First-principles data

Ta3NbC2 in P3m1 by DFT (PBEsol) → shear modulus (Hill average) 135.6 GPa, Young's modulus (Hill average) 347.0 GPa, elastic constant C11 477.1 GPa, elastic constant C12 162.8 GPa, elastic constant C13 144.6 GPa, elastic constant C33 502.2 GPa